Fe₅Al₃B₂ (space group P4/mbm) by r2SCAN meta-GGA -> computed electronic band gap 0.00 eV